When chalcostibite copper antimony disulfide (space group #62) (-1.6% biaxial strain in the (001) plane) is calculated with HSE06 hybrid DFT, the maximum first-shell bond length around copper is 2.326 Å and the lattice strain perpendicular to the (001) planes is 1.267 %.